GGA-PBEsol run on Pt2Ni18Mg3B6 (Fmm2), middle dopant pair finished: shortest distance between the two Pt atoms = 3.658 Å